compound; symmetry; functional; result
Fe2Pd5Pt2; C2/m; r2SCAN; total DOS at the Fermi energy calculated with SOC 0.64 per eV per atom
Ru2Sb2Y; I4/mmm; r2SCAN; total DOS at the Fermi energy calculated with SOC 0.44 per eV per atom
LiBeSb; P63mc; r2SCAN; conduction-band effective mass 0.36 m₀
RbAgZrBr6; P-31c; r²SCAN+SOC; "SOC-induced valence-band spin splitting 0.00 meV; k-linear spin-splitting coefficient of the valence band 0.00 eV Å; CB spin splitting 0.00 meV; conduction-band spin-splitting coefficient α 0.00 eV Å"
Be2Cl8KSc; R-3; r²SCAN+rVV10; conduction-band effective mass 7.90 m₀
C7H18N2O6; P21; r²SCAN+rVV10; "Pugh's ratio B/G 3.71; longitudinal speed of sound 4.34 km/s; speed of sound (transverse waves) 1.93 km/s; average speed of sound 2.18 km/s; ΘD 322 K; κph,min 1.1 W/(m K)"
CdF6Li2Zn; R3; r2SCAN; ΔHf -2.76 eV per atom
O4PtZn2; P4322; r2SCAN; "hull distance 0.0 meV atom⁻¹; cohesive energy (E_coh) 4.09 eV per atom; crystal density 8.31 g cm⁻³; SOC-corrected formation energy -1.245 eV per atom"